Calculated properties

crystal	symmetry	theory	calculated smallest direct gap [eV]
MgHg2S3	Imm2	HSE	1.511
CaPdO3	Cmcm	GW (G0W0 from r²SCAN)	2.179